According to SevenNet-0 (machine-learned potential), a neutral Co vacancy (next to 7 Co, 1 Cu and 4 Ni) in Co6Ni3Cu (Amm2) (30-atom cell, from the pure elements) has a formation enthalpy of 1.19 eV.
According to LDA, cubic tin(110) surface (Pa-3) (8.5 Å thick layer) (remark: doubtful: it includes the strain energy of another functional's geometry) has an E_surf of 0.51 J/m^2. Experiment gives Sn (phase not stated) a mean surface energy of 0.68 J/m² (at melting point).
At the PBEsol level, tetragonal Mn-Zn-Ga compound Mn5ZnGa2(100) surface (I4/mmm) (7.5 Å thick layer) (remark: doubtful) shows an electron work function of 4.47 eV.
At the PBEsol+DMFT level, tetragonal Sc-Rh-Ga compound Sc5RhGa4(110) surface (P4/mmm) (4.7 Å thick layer) shows a max. long-lived d moment (PM state) of 0.017 μ_B, a largest equal-time local magnetic moment of any d shell of 1.196 μ_B and a mass enhancement m*/m of 1.002.
According to HSE06, a neutral Mg vacancy (site 2 of 2) in Mg2CdZn2Se5 (P1) (30-atom cell, from the pure elements) (remark: doubtful: it includes the strain energy of another functional's geometry) has a formation enthalpy of 5.83 eV.
According to r2SCAN, Tl substituting for Al in tetragonal Y-Ga-Al compound YGaAl2 (P4/mmm) (1 of 16 replaced) has a substitution energy of 0.54 eV.
According to WC, the (010) surface of Ca6S5 (C2/m) (17.9 Å film) (remark: doubtful: it includes the strain energy of another functional's geometry) has an E_surf of 0.94 J/m^2.
According to SG4, cubic strontium cobalt vanadium oxide Sr2CoVO6 (Fm-3m) has an incompressibility of 191 GPa.
At the BEEF-vdW level, the neutral Ge vacancy (next to 1 Pd and 3 Pt) in rhombohedral platinum palladium germanide PtPdGe4 (R-3m) (periodic cell with 24 atoms) shows a near-Fermi-level density of states (DOS, window half-width ≈ 0.4 eV) of 0.402 states/eV per atom.
According to HSE12, orthorhombic Zr-Ti-Zn compound Zr5TiZn6(010) surface (Cmmm) (20.7 Å thick layer) has a near-Fermi-level density of states (DOS, window half-width ≈ 0.2 eV) of 0.264 states/eV per atom.
At the PBEsol level, orthorhombic radium magnesium sulfide RaMg2S3 (Immm) shows a polycrystalline transverse sound velocity of 2.689 km s⁻¹ and a Debye temperature derived from elastic moduli of 311.8 K.
According to HSE06, triclinic Mn-Pt-Ni compound MnPt2Ni4 (P-1) (remark: doubtful: the run may have ended in a false, metastable or unconverged electronic or spin state) has a near-Fermi-level density of states (DOS, window half-width ≈ 0.4 eV) of 0.340 states/eV per atom, an electron spin polarization in an energy window around EF of -27.71 % and a highest spin moment of any atom of 4.145 μ_B.
According to HSE06, a film, in (110) orientation, of francium thallium chloride FrTlCl3 (thickness ≈ 8 Å, F substituted for the outermost Cl) has a calculated E_gap of 3.11 eV.
According to r2SCAN, the neutral F interstitial in orthorhombic ordered Sc0.625In0.375N (Cmmm) (periodic cell with 32 atoms) has a largest displacement of a host atom of 0.393 Å.
According to HISS, a neutral Ru-on-Ga antisite in Sc3RuCo2Ga3 (P31m) (27-atom cell) (remark: doubtful: the run may have ended in a false, metastable or unconverged electronic or spin state) has a near-Fermi-level density of states (DOS, window half-width ≈ 0.4 eV) of 0.409 states/eV per atom, an electron spin polarization in an energy window around EF of -8.74 %, a net spin magnetic moment per cell of 7.694 μ_B and a highest spin moment of any atom of 1.836 μ_B.
According to PBEsol, tetragonal Sc-Zn-In compound Sc6ZnIn (P4/mmm) has a near-Fermi-level density of states (DOS, window half-width ≈ 0.4 eV) of 1.366 states/eV per atom.
At the HSE06 level, the neutral C vacancy in hexagonal Am1 C1 O5 Rb1 (P6_3/mmc) (48-atom cell, μi = μi(pure element)) (remark: doubtful: it includes the strain energy of another functional's geometry) shows a formation enthalpy of 9.64 eV.
At the PET-OMAD-S (machine-learned potential) level, orthorhombic La-Au-In compound LaAuIn (Pnma) shows a frequency of the lowest Γ-point optical mode (negative values denote imaginary frequencies) of 47.24 1/cm.
According to vdW-DF-cx, trigonal La-Sc-Cu-Ni compound LaScCu3Ni (P3m1) has a near-Fermi-level density of states (DOS, window half-width ≈ 0.4 eV) of 0.689 states/eV per atom.
At the N12-SX level, orthorhombic Cu1 F2 S1 Sb1 (Cmcm) shows a calculated E_gap of 3.15 eV.
According to r²SCAN+SOC, In substituting for Mg in orthorhombic Ba-Mg-Ag compound BaMgAg (Pnma) (1 of 8 replaced) (remark: doubtful: it includes the strain energy of another functional's geometry) has a substitution energy of -0.74 eV.
At the HSE06 level, the (010) surface of SrYAuSe3 (P21/m) (10.2 Å film) shows a CBM depth below vacuum of 3.71 eV.
At the HISS level, monoclinic niobium vanadium antimonide NbVSb4(010) surface (Cm) (5.4 Å thick layer) shows a near-Fermi-level density of states (DOS, window half-width ≈ 0.2 eV) of 0.482 states/eV per atom.
According to r2SCAN, S substituting for Se in rhombohedral yttrium scandium selenide YScSe2 (R-3m) (1 of 14 replaced) has a cell length a of 3.964 Å, a unit cell dimension c of 19.38 Å, a ⟨d⟩ from the doped site to its 6 NNs of 2.591 Å and a ΔV_atom/V_atom of -0.619 %.
According to BLYP, the (11-20) surface of V2CoNi2Si4 (P3m1) (3.8 Å film) has a near-Fermi-level density of states (DOS, window half-width ≈ 0.2 eV) of 0.757 states/eV per atom, an electron spin polarization in an energy window around EF of 32.52 % and a highest spin moment of any atom of 2.356 μ_B.
At the r²SCAN+rVV10 level, half-Heusler NaCdAs(110) surface (13.8 Å thick layer) shows a calculated E_gap of 0.42 eV.
According to r2SCAN, Ag substituting for Ca in orthorhombic calcium titanium oxide CaTi2O4 (Cmcm) (1 of 6 replaced) has a cell length a of 3.056 Å, a length of lattice vector b of 9.718 Å, a unit cell dimension c of 10.06 Å, a ⟨d⟩ from the doped site to its 6 NNs of 2.433 Å and a ΔV_atom/V_atom of -0.058 %.
At the LDA level, the (100) surface of LiFeCl4 (I-4) (11.1 Å film) shows an E_surf of 0.20 J/m^2.
According to LDA, neutral Mo on the Cu site in tetragonal Ti-Mo-Cu compound TiMoCu (P4/nmm) (periodic cell with 24 atoms) has a near-Fermi-level density of states (DOS, window half-width ≈ 0.4 eV) of 0.667 states/eV per atom.
At the PBEsol level, orthorhombic Pt-In compound Pt4In(001) surface (Imma) (13.9 Å thick layer) shows a near-Fermi-level density of states (DOS, window half-width ≈ 0.2 eV) of 0.811 states/eV per atom.
At the WC level, cubic Ti-Mn-Rh-Co compound TiMnRhCo(110) surface (F-43m) (8.4 Å thick layer) shows a magnetic moment per atom of 1.05 μB per atom.
At the v2-sregTM level, cubic Ta-W compound TaW(110) surface (Fd-3m) (9.1 Å thick layer) shows an electron work function of 4.87 eV.